Formula & System & Method & Remark & C 1s core-level shift (CLS) referenced to the C atom with H, 2 C and Hf neighbors in an isolated HfCp(NMe2)3 molecule [eV] & Initial-state part of the C 1s shift (relative to C bonded to H, 2 C and Hf in gaseous HfCp(NMe2)3) [eV] & C 1s final-state (relaxation) shift relative to C bonded to H, 2 C and Hf in gas-phase CpHf(NMe2)3 [eV] \\
\hline
OH-terminated m-ZrO2(001) (7.5 bridging OH nm⁻²) & C atom (in C7H11HfN; bonded to H, 2 C and Hf; one of 5 alike) of the adsorbed product of the step O-H* + O-Hf(C5H5)(NMe2)2* → (O)2Hf(C5H5)(NMe2)* + HNMe2 (earlier: HfCp(NMe2)3 binds at O-H and loses NMe2 as HNMe2), surface coverage 0.93 nm⁻² & r²SCAN ΔSCF on r²SCAN+rVV10 geometries & not checked against measurements; the product may have lower forms & -0.26 & 0.62 & -0.88 \\